{"compound": "clean TiN(100) surface", "system": "bis(ethylcyclopentadienyl)ruthenium adsorbed on a full inhibitor layer of 2,2,6,6-tetramethyl-3,5-heptanedione (enol) (bound by Hthd → C11H19O2* + ½ H2; 1.7 per nm²), less one molecule per cell,, 1.78 nm² cell", "method": "optB88-vdW//r2SCAN+rVV10", "remark": "not checked against measurements", "energy of molecular adsorption, with negative values meaning bound [eV]": -1.56}